Computed values

* CdHgSe2 in No. 115: PET-MAD-S 1.6 (machine-learned potential) bulk modulus B0 47 GPa
* MgSc2ZrO6 in P21/c: MACE-MPA-0 (machine-learned potential) bulk modulus B0 152 GPa